Calculated properties

| Crystal | Symmetry | Case | Theory | Remark | Quadrupole coupling eQVzz/h of ⁹¹Zr [MHz] | Field-gradient asymmetry η | Net spin on the atom (in its Voronoi cell) [electrons] | Net s spin on the atom (in its PAW sphere) [electrons] | Net d spin on the atom (in its PAW sphere) [electrons] |
|---|---|---|---|---|---|---|---|---|---|
| HZO | Pc | Al_Zr–Ti_Hf center, polar orthorhombic phase, Hf and Zr in alternate (001) planes, charge 0, spin 1/2, about C1 symmetry, nucleus: Zr with 7 O at 2.03 to 2.46 Å, 2.46 Å from the atom with the most spin | DFT-HSE06 | a lower, rearranged state exists | -36.6 | 0.50 | -0.007 | -0.001 | -0.005 |